PBEsol ΔSCF on r2SCAN+rVV10 geometries run on beta-Ga2O3 (010) (clean surface), Ga atom (in C4H10Ga; bonded to 2 C, and to 2 O of the surface) of reacted GaEt3 (split into C4H10Ga (on O) and C2H5 (on Ga)), adsorption density 0.73 nm⁻² (remark: its lab check passed, but had no case like this; the surface is metastable, as it has a lower form; its calibration, in a metal, may not carry over; other products may be lower) finished: Ga 2p3/2 BE (vs. E_vac of the adsorbate-free surface, one-point calibration to experiment) = 1122.73 eV
one-shot HSE06 on r2SCAN+rVV10 orbitals and geometries run on substrate-free SnO2 film (tetragonal rutile, P42/mnm) with (110) orientation and 4 layers of cations, 2×1 slab, coverage of 2 HF per 43 Å² on each face (remark: not checked against measurements; sensitive to the arrangement of H; the k-mesh can miss a band edge) finished: electron affinity from the bulk CBM, averaged over both surfaces = 6.53 eV
r2SCAN with semicore states run on amorphous Ga-Zn oxide (Ga:Zn = 1:5), O atom (bonded to 1 Ga and 3 Zn at 1.85 to 2.23 Å), defect-free, quenched sample 4 (remark: such values missed their lab check; a learned potential made the glass) finished: C_Q(¹⁷O) = 3.90 MHz
HISS run on GaN, Cd atom occupying a Ga lattice site next to a Zn atom occupying a Ga lattice site, total magnetic moment 2 μB for q = 0 and 1 μB for q = -1 (remark: such values missed their lab check) finished: FWHM at 0 K of the luminescence from electron capture by a centre of charge 0 = 0.42 eV
BEEF-vdW on rev-vdW-DF2 geometries run on bare tetragonal SrTiO3(001), SrO-ended, ordered monolayer of the amine C8H19N (R-NH2 → RNH2*, R = octyl), 4.95 molecules per square nanometre, with 3 in the computational cell (remark: this kind of calculation missed its lab check; such changes were mostly too negative) finished: surface-dipole contribution to the work function change on coating (vacuum-level step, no band bending) = -0.55 eV
HSE06 hybrid DFT run on tetragonal perovskite BaTiO3, La atom occupying a Ti lattice site (remark: the perfect host is probably unstable at 0 K) finished: shortest La–O separation, defect charge +1 = 2.25 Å, Δr(La) from the lattice site, q = +1 = 0.22 Å
HSE06 hybrid DFT run on MgZnO2 (space group Pmc21), Ta on Mg's site, an ordered alloy (remark: spin-orbit coupling matters here, and is left out; less sure for a partly filled d or f shell; the host's gap may be too narrow) finished: trap level E_t − E_v (+3/+2) = 3.13 eV, trap depth E_c − E_t (+3/+2) = 0.74 eV
r2SCAN-D4//ωB97X-D3(BJ) run on gaseous MnCp(CO)(OH2), name: aqua(carbonyl)(cyclopentadienyl)manganese (remark: not checked against measurements) finished: VDE of the anion (dissociated into weakly bound fragments) = 1.55 eV
LC-ωPBE-D3(BJ)/SMD//B3LYP-D4 run on the aqueous oxidation of the Ge-Ge bond of Ge(GeH3)(OH)2-GeH3 (a cluster model of germanium) by H2SO5, 3 further explicit waters, etchant at 1 mol/L, its parts already together, multistep oxidation (remark: this method missed its lab check; ωB97M-V's barriers for Ge and SiGe are far above those from measured etch rates) finished: ΔG‡(25 °C, largest rise from reactants or any earlier minimum) = 125.5 kJ mol⁻¹, log10 of the per-bond transition state theory rate in s⁻¹ at 25 °C with 1 M preformed etchant complex = -9.2
r2SCAN+rVV10 run on amorphous Sc2O3, one triplet O2 molecule, at one cell's bottleneck, centred 1.57 Å from the nearest atom of the undisturbed glass, closest contact O to Sc 2.22 Å (remark: not checked against measurements; a learned potential made the glass; bonds of the glass change; the search can miss sites where the gas takes an electron or reacts; for the intact gas, which may also react with the glass; what the saddle joins is unconfirmed; the gas is partly an ion, which semilocal DFT favours; some of the gas's spin passes to the glass; a lower path may be missing; the top is approximate, as no saddle converged) finished: permeation energy barrier ΔE_perm (top of the easiest pathway through the glass, with the free gas as zero) = 3.48 eV, diffusion activation energy E_D (maximum along the most favourable pathway through the glass, measured from the most stable site) = 1.75 eV, ZPE-corrected minus uncorrected permeation barrier = 0.04 eV
B3LYP-D4/C-PCM with no outer waters run on [Ca(C2H7O7P2)(H2O)5]+ in aqueous media, distorted pentagonal bipyramidal, singlet, ligand bound by 2 phosphoryl O, protonated at alcohol O and phosphoryl O ×3; ligand, in any protonation state: 1-hydroxyethane-1,1-diphosphonate finished: largest harmonic wavenumber = 3853 cm-1
PBE0-D3(BJ)/SMD//B3LYP-D4 run on aqueous cleavage of the Si-O bond of Si-OH at a corner of the cage Si4O6, whose other corners bear H (a cluster model of SiO2) by OH⁻, with 3 extra explicit water molecules and 1 M etchant, via an associative route (remark: this method missed its lab check; the change with temperature is unreliable) finished: log₁₀(k_TST/s⁻¹) per bond (80 °C, [etchant] = 1 M) = 3.3
r2SCAN+rVV10 run on GaF3(01-12) at its fivefold site, reaction Ga* + 3 F* + 2 SiH4(g) → Ga vacancy + GaH2F(g) + 2 SiH3F(g) at a top Ga atom (originally bonded to 5 F), 2.01 nm² cell (remark: this method missed its lab check on which materials etch) finished: overall energy of reaction per atom etched = 3.49 eV
HSE06 ΔSCF run on all-amorphous HfO2-on-In3GaZn2O8 stack, O atom (bonded to 1 H at 1.00 Å, 1 Ga at 2.02 Å and 2 In at 2.18 to 2.44 Å; bonded to the added H; 3.0 Å into the amorphous In3GaZn2O8 from the interface) at an O vacancy with added 2 H (charge +4; 2.1 Å into the amorphous In3GaZn2O8 from the interface) in a stack (remark: atoms' shifts narrowly missed their lab check; one small model of the interface; includes a wider rearrangement of the stack; the passivant doesn't stay bonded at the defect) finished: XPS binding-energy shift of O 1s from the same atom's defect-free value = 2.72 eV
HSE06 ΔSCF on r2SCAN+rVV10 geometries run on F-terminated Si(100)-(2×1) (one F per dimer atom), C atom (in C2H4; bonded to 2 H and C, and to Si of the surface; one of 2 alike) of reacted C2H4 (inserted into a surface Si-Si bond), adsorption density 0.85 nm⁻² (remark: not checked against measurements; other products may be lower) finished: ΔBE(C 1s) vs. C bonded to 2 H and C in C2H4(g) = -0.33 eV
DD-PBE0 on HSE06 geometries run on InP, Se atom occupying a P lattice site next to an In monovacancy, charge -1, spin 1/2, about Cs symmetry, nucleus: In with 4 P at 2.55 to 2.57 Å, 2.55 Å from the atom with the most spin (remark: the isotropic part lacks core polarization) finished: Fermi contact hyperfine parameter a of ¹¹⁵In = -89.4 MHz, ¹¹⁵In anisotropic HF coupling A_aniso (A∥ = A_iso + 2A_aniso) = -1.46 MHz
HSE06 ΔSCF run on amorphous SiO2 on amorphous InGaZnO4 (model 2), O atom (bonded to 2 Ga at 1.90 to 1.94 Å, 1 In at 2.17 Å and 1 Zn at 2.28 Å; 2.9 Å from the defect's centre; 1.7 Å into the amorphous InGaZnO4 from the interface) at an O vacancy with added N (charge -1; 2.2 Å into the amorphous InGaZnO4 from the interface) in a stack (remark: atoms' shifts narrowly missed their lab check; one small model of the interface; includes a wider rearrangement of the stack) finished: O 1s XPS peak shift toward higher binding energy from the average position inside the amorphous InGaZnO4 before the defect is introduced = -0.18 eV
r2SCAN-D4/SMD//B3LYP-D4 run on hydrolysis of the Si–N bond in the silicon nitride cluster model SiF3-NHSiH3 by water in aqueous solution, pure water, 2 explicit water molecules added, via the associative pathway (remark: this method missed its lab check) finished: G(reactant complex) − G(separated reactants) at 25 °C = 17.0 kJ mol⁻¹, Gibbs energy of activation Δ‡G for TS1 measured from the isolated reactants (formation of the Si-O bond, 25 °C) = 21.5 kJ mol⁻¹, ΔG of the first intermediate (adduct) vs. separated reactants at 25 °C = -0.2 kJ mol⁻¹, Gibbs energy at 25 °C of the second transition state, where the silicon–oxygen bond forms, referenced to infinitely separated reactants = 37.4 kJ mol⁻¹, Gibbs free energy change from the separated reactants to the second intermediate, an adduct, at 25 °C = 36.8 kJ mol⁻¹, free energy of the third transition state (Si-O bond breaking with hydrogen transfer) with respect to the isolated reactants at 25 °C = 36.3 kJ mol⁻¹
r2SCAN meta-GGA run on a-InGaZnO (In:Ga:Zn = 1:2:1), Ga atom (bonded to 4 O; 3.06 Å from the defect) at an O vacancy (charge +2; the missing O was bonded to 1 In, 1 Ga and 1 Zn; nearest metals Zn at 2.4 Å, Ga at 2.8 Å, In at 2.9 Å, Ga at 3.1 Å and Ga at 3.2 Å) (remark: not checked against measurements; a learned potential made the glass; without the cell's charged background, about 0.2 eV higher per unit of positive charge; with the core hole its sign may differ) finished: initial-state Ga 1s binding energy relative to the average for gallium in the defect-free film = -0.12 eV, initial-state chemical shift of the Ga 1s XPS binding energy from the same atom's defect-free value = 0.06 eV
HISS run on Si vacancy with added 4 H near the interface of SiO2 on the polar faces of 4H-SiC, 0.7 Å deep in 4H-SiC, interface 1, Si-face (0001) 4H-SiC/SiO2 (remark: one site in one model; one charge is only metastable; the defect moves or rebonds away from this site; includes a wider rearrangement of the stack; its depth differs with its charge; a broken-symmetry spin state; the same calculation in HSE06 missed its lab check) finished: trap energy E_T − E_V for the +3/+2 transition, with E_V of 4H-SiC = -1.34 eV
HSE06 ΔSCF run on Si3N4 on the polar faces of Al0.25Ga0.75N, N atom (bonded to 3 Si at 1.71 to 1.77 Å; 5.1 Å from the defect's centre; 3.9 Å into the amorphous Si3N4 from the interface at the metal face (0001) of Al0.25Ga0.75N) at an N vacancy (charge +1; 1.2 Å into the amorphous Si3N4 from the interface at the metal face (0001) of Al0.25Ga0.75N) in a stack (remark: atoms' shifts narrowly missed their lab check; one small model of the interface; includes this model's interface dipole) finished: N 1s CLS vs. the mean BE in the defect-free Al0.25Ga0.75N interior = 0.42 eV
LAK on r2SCAN geometries run on a-InGaZnO (In:Ga:Zn = 1:1:2), O atom (bonded to 2 Ga and 1 Zn; to 1 In, 2 Ga and 1 Zn without the defect; 3.02 Å from the defect) at interstitial H (charge -1; as a hydroxyl; nearest metals Ga at 2.3 Å, Zn at 2.5 Å, Ga at 2.5 Å, Ga at 2.8 Å and Zn at 3.0 Å) (remark: such values missed their lab check; a learned potential made the glass; metals trap two of the electrons, and in HSE06 such forms are almost never as stable as charge +1; includes a lasting rearrangement of the glass) finished: C_Q(¹⁷O) = 4.79 MHz
r2SCAN meta-GGA run on amorphous In-Ga mixed oxide with a molar In-to-Ga ratio of 1:5, O atom (bonded to 1 In and 2 Ga; 3.18 Å from the defect) at an O vacancy with one H 3.0 Å away (charge -1; as H on metal; the missing O was bonded to 3 Ga; the metals nearest to the vacant site are Ga at 1.4 Å, Ga at 1.7 Å, Ga at 2.2 Å, Ga at 3.5 Å and Ga at 3.5 Å) (remark: such values missed their lab check; a learned potential made the glass; metals trap two of the electrons, and in HSE06 such forms are almost never as stable as charge +1; includes a lasting rearrangement of the glass; the sign means little, as η is near 1) finished: C_Q(¹⁷O) = 3.11 MHz, η_Q = 0.93
PBEsol on r2SCAN geometries run on OsAl (space group Pm-3m), Be migration by the vacancy mechanism, on Al's site, paired with a vacancy of Al (remark: the same calculation in r2SCAN missed its lab check; an upper bound) finished: activation energy for diffusion with a frozen-in vacancy concentration = 3.61 eV